Within PBEsol, TaSbO5 (Pmc21) is found to have a mean atomic volume of 13.8 Å^3/atom.
Zn6S5Se (P-4m2) ([110] axis strained uniaxially by +1.5%) was studied in PBEsol, where its average lateral strain equals -0.558 %.
cubic perovskite calcium tin oxide (Pm-3m) was studied in MS2, where its calculated Eg^dir equals 3.167 eV.
Hf2SnSe6 (Immm) was studied in PBE, where its formation energy from the elements equals -0.70 eV atom⁻¹.
Within PBEsol, CsCl-type lithium auride (remark: doubtful) is found to have a Fermi velocity averaged over the Fermi surface of 11.06 10⁵ m/s.
Cu6TeSe5 (P3m1) was studied in PW91 (remark: doubtful: it includes the strain energy of another functional's geometry), where its formation energy from the elements equals -0.13 eV atom⁻¹.
HfZr4CN4 (R3m) ((0001) in-plane biaxial strain of +1.5%) was studied in PBE, where its DOS within ~0.2 eV of EF equals 0.312 states/eV per atom, its strain energy Es equals 7.612 meV/atom and its mean in-plane stress (negative in compression) equals 6.732 GPa.
Within SevenNet-0 (machine-learned potential), an atomically thin sheet of tin(II) sulfide (SnS) (using the SnSe cell parameters) (remark: without LO-TO splitting) is found to have a highest optical phonon frequency at Γ of 251 cm-1.
Cs2PbSnI6 (P4/m) was studied in LDA, where its bulk modulus equals 21 GPa.
Be12Co (I4/mmm) ((001) in-plane biaxial strain of -0.5%) was studied in PET-OMat-S (machine-learned potential), where its mean atomic volume equals 8.0 Å^3/atom.
When YTaO4 (phase not stated) is measured, the density is 7.5 g/cm³ (Nb-activated phosphor). YTaO4 (I41md) was studied in PBE, where its volumetric mass density equals 6.867 g/cm³, its average nearest-neighbor distance ⟨dNN⟩ equals 2.019 Å, its cell parameter a equals 6.971 Å, its cell length c equals 6.645 Å and its average nearest-neighbor distance at the 6-coordinate Y site equals 2.252 Å.
SbGaAl2N4 (Pm) was studied in MACE-MPA-0 (machine-learned potential), where its lowest zone-center optical phonon frequency (negative if imaginary) equals 78.81 cm-1.
Within PBE, an atomically thin sheet of Mo3S5Te (ε_biax = +1% in plane) (remark: doubtful) is found to have an E_vac − E_CBM of 3.87 eV.
Within PET-OMAD-S+D3(BJ) (machine-learned potential), MgZn3O4 (P3m1) is found to have a mean atomic volume of 11.6 Å^3/atom.
Within PET-OMAD-S (machine-learned potential), In2GaS3 (P-3m1) is found to have a formation energy from the elements of -0.45 eV atom⁻¹.
Within PET-MAD-S 1.6 (machine-learned potential), Zr6CN3 (R3) is found to have an elastic stiffness constant C44 of 112.5 GPa, a Poisson's ratio (Hill) of 0.226, a longitudinal wave speed cL in a polycrystal of 6.933 km s⁻¹, a polycrystalline transverse sound velocity of 4.124 km s⁻¹ and a Debye temperature ΘD from the average sound velocity of 554.8 K.
CaMg2PBi (P3m1) was studied in PBEsol, where its volumetric mass density equals 4.347 g/cm³, its average nearest-neighbor distance ⟨dNN⟩ equals 2.755 Å, its cell parameter a equals 4.471 Å, its cell length c equals 7.251 Å and its average nearest-neighbor distance at the 7-coordinate P site equals 2.836 Å.
PbSiGe2 (P3m1) (using the SnSiGe2 cell parameters) was studied in PBEsol, where its DOS within ~0.4 eV of EF equals 0.145 states/eV per atom.
NaCuO (P4/mmm) was studied in PBE+D3, where its effective mass of electrons equals 0.55 m₀.
SnSi7C8 (P3m1) was studied in HSE06@PBE, where its calculated energy gap equals 1.77 eV.
When unstrained BaZrO3 (Pm-3m) is measured, the static permittivity is 43 (ceramic, at 1 MHz). cubic perovskite BZO (using the PbZrO3 cell parameters) was studied in PBEsol, where its static εr equals 60.6.
Within PBEsol, Heusler Ni2MnSn (Fm-3m) is found to have a DOS within ~0.2 eV of EF of 0.643 states/eV per atom, a Fermi velocity averaged over the Fermi surface of 4.532 10⁵ m/s, a spin polarization around the Fermi energy of -25.50 % and a largest local magnetic moment (spin contribution) of 3.549 μB.
YInAlGaO6 (R3) ((0001) in-plane biaxial strain of -0.5%) was studied in r²SCAN+D3(BJ)-ATM, where its hole effective mass (harmonic mean over directions) equals 2.280 m₀.
An atomically thin sheet of manganese(II) telluride (MnTe) (using the CuTe cell parameters) was studied in PBEsol, where its DOS within ~0.2 eV of EF equals 0.815 states/eV per atom, its spin polarization around the Fermi energy equals 44.20 % and its largest local magnetic moment (spin contribution) equals 1.556 μB.